Computed values

Calculations on a substitutional Ir impurity at the Pt site (IrPt) in L12 MnPt<sub>3</sub> (site fraction 1/24) with r2SCAN yield a DOS within ~0.4 eV of E<sub>F</sub> of 0.695 states/eV per atom, a spin polarisation in the vicinity of the Fermi level of 14.13 % and a largest atomic spin magnetic moment of 4.127 μ_B.
With r2SCAN, we obtain for AgIn<sub>2</sub>BiTe<sub>2</sub> (I-4m2) an elastic modulus C<sub>44</sub> of 19.74 GPa, a Voigt-Reuss-Hill Poisson ratio ν<sub>VRH</sub> of 0.333, a speed of sound (longitudinal, polycrystalline) of 3.074 km s⁻¹, a shear sound speed (polycrystalline) of 1.538 km s⁻¹ and a Debye characteristic temperature from elastic data of 156.1 K.
With vdW-DF2, we obtain for the (100) surface of Ta8Zn (I4/mmm) (9.6 Å film) (remark: doubtful: it includes the strain energy of another functional's geometry) a surface formation energy of 2.35 J/m².
Calculations on the (001) YBiO<sub>4</sub> surface (P2/c) (t<sub>film</sub> = 8.2 Å) with HSE06 yield an EA of 5.50 eV.
Calculations on a neutral C vacancy (site 3 of 3) in NbSi4C5 (I-4m2) (50-atom cell, from the pure elements) with HSE06 (remark: doubtful: it includes the strain energy of another functional's geometry) yield a defect formation energy of 0.10 eV.
Calculations on a substitutional In impurity at the Mg site (InMg) in MgSc<sub>4</sub>Ag<sub>2</sub>Zn (R-3m) (site fraction 1/4) with r2SCAN yield a DOS within ~0.4 eV of E<sub>F</sub> of 0.854 states/eV per atom.
Calculations on Cu substituting for Sn in Sr2SnO4 (Cmce) (1 in 4) with vdW-DF-C09 yield an energy of substitution of 4.66 eV.
Calculations on the (11-20) Ti<sub>3</sub>TaIn<sub>2</sub>C<sub>2</sub> surface (P3m1) (t<sub>film</sub> = 6.2 Å) with PBEsol yield a surface formation energy of 2.49 J/m².
Calculations on a substitutional Ag impurity at the In site (AgIn) in Pt<sub>9</sub>ZnIn<sub>2</sub> (P4/mmm) (site fraction 1/4) with HSE06 yield a DOS within ~0.4 eV of E<sub>F</sub> of 0.624 states/eV per atom.
With PET-OMAD-S (machine-learned potential), we obtain for a neutral Ca monovacancy (VCa) in Sr<sub>3</sub>Ca<sub>2</sub>Al<sub>5</sub>Sn (P-6m2) (33-site supercell, all Δμ = 0 relative to the elemental phases) a defect formation energy of 1.25 eV.
With HSE06, we obtain for Mg<sub>2</sub>CdZn<sub>3</sub>S<sub>6</sub> (Cm) a calculated largest gap near E<sub>F</sub> of 3.200 eV and a calculated occupied-unoccupied gap of 3.200 eV.
Calculations on a neutral Mg monovacancy (VMg) (site 2 of 2) in Mg<sub>2</sub>CdO<sub>3</sub> (Cc) (36-site supercell, all Δμ = 0 relative to the elemental phases) with MS1 (remark: doubtful: it includes the strain energy of another functional's geometry) yield a defect formation energy of 8.45 eV.
Calculations on a neutral Al-on-Mg antisite (AlMg) in CaMgAl<sub>4</sub> (F-43m) (48-site supercell, all Δμ = 0 relative to the elemental phases) with PBEsol (remark: doubtful) yield a defect formation energy of 0.67 eV.
Calculations on Sr<sub>5</sub>Al<sub>5</sub>Sn (P-6m2) with OFR2 (remark: doubtful) yield a DOS within ~0.4 eV of E<sub>F</sub> of 0.386 states/eV per atom.
With r2SCAN, we obtain for a neutral Si-on-Al antisite in a sheet of AlPSiS (48-atom cell) (remark: doubtful) an electron work function of 4.26 eV.
With r2SCAN, we obtain for the (110) MoFe<sub>4</sub> surface (I4/m) (t<sub>film</sub> = 9.0 Å) (remark: doubtful: it includes the strain energy of another functional's geometry) a surface formation energy of 2.81 J/m².